Mg5 cluster adsorbed on clean RuO<sub>2</sub>(110), minimum-energy configuration found, non-reacted with the surface / r²SCAN+rVV10 (remark: this method missed its lab check; a larger cell may hold a lower, longer shape; rests on an intact structure that is metastable against reacting with the surface; the slab's magnetism may be an artefact) / E<sub>b</sub>/n relative to isolated adatoms (positive = attractive): -0.22 eV / energy cost of splitting off one atom as an isolated adatom: -0.78 eV / ΔE per atom relative to bulk metal: -1.49 eV / cohesive energy per atom of the adsorbed cluster, including its bonding to the surface, vs. free atoms (positive = bound): 3.31 eV / binding energy relative to separate adsorbed clusters of 3 and 2 atoms (positive if bound): -0.72 eV
adsorbed Fe2 cluster on the basal plane of monolayer 1T-SnS<sub>2</sub>, lowest-energy structure found, surface reactions included / GGA-PBEsol (remark: the same calculation in r2SCAN+rVV10 missed its lab check; an atom lies within the surface; it reacts with the surface, and a lower structure may well be missing; its magnetic state differs between methods) / E<sub>b</sub>/n relative to isolated adatoms (positive = attractive): 0.20 eV / ΔE per atom relative to bulk metal: 0.77 eV / cohesive energy per atom of the adsorbed cluster, including its bonding to the surface, vs. free atoms (positive = bound): 4.88 eV
a 4-atom Pd cluster on bare rutile TiO2(110), lowest form found, unreacted with the surface / HSE06+D3(BJ)//r²SCAN+rVV10 (remark: the same calculation in r2SCAN+rVV10 missed its lab check; depends on the slab's thickness) / E<sub>b</sub>/n relative to isolated adatoms (positive = attractive): 0.61 eV / cohesive energy per atom of the adsorbed cluster, including its bonding to the surface, vs. free atoms (positive = bound): 2.22 eV / binding energy relative to separate adsorbed clusters of 2 and 2 atoms (positive if bound): 1.52 eV
supported Nb_4 cluster on bare TiN(111), Ti-terminated, minimum-energy configuration found, non-reacted with the surface / RPBE (remark: the same calculation in r2SCAN+rVV10 missed its lab check; the program warned about an electronic state; the slab's magnetism may be an artefact) / E<sub>b</sub>/n relative to isolated adatoms (positive = attractive): 0.75 eV / energy cost of splitting off one atom as an isolated adatom: 1.12 eV